compound; symmetry; functional; remark; result
Ag3VSSe3; R3m; DFT (PBEsol); without LO-TO splitting; top optical phonon 389 cm⁻¹
TaSi3C4; R3m; OFR2; -; energy of formation -0.1 eV per atom